DFT results

Crystal  Space group  Method  Result
lanthanum palladium germanide (La8PdGe5)  I-4  r²SCAN  main component Vzz of the EFG tensor at Pd -20.5 ×10²¹ V/m²; η of the EFG at Pd 0.00; absolute value of the nuclear quadrupole coupling constant of palladium 328 MHz; Pd NQR frequency ν_NQR (highest line) 98.3 MHz
Zr3Ni8Ga intermetallic  R3m  r²SCAN  main component Vzz of the EFG tensor at Ga -0.15 ×10²¹ V/m²; η of the EFG at Ga 0.00; absolute value of the nuclear quadrupole coupling constant of gallium 0.602 MHz; Ga NQR frequency ν_NQR (highest line) 0.301 MHz